First-principles data

At the ωB97M-V/SMD//B3LYP-D4 level, the second intermediate in the aqueous cleavage of the Ti-O bond of Ti(OH)3-OTi(OH)3 (a cluster model of TiO2) by H3PO4 (no further explicit waters, etchant at 1 mol/L, a path on which the metal first binds the new group; at this point: with the bond whole and a new group other than water on the metal) shows a Wiberg bond order between the central Ti and the leaving O of 0.94, a q_IAO(central Ti) of 1.47 e and an IAO-derived partial atomic charge on the O being displaced of -0.69 e.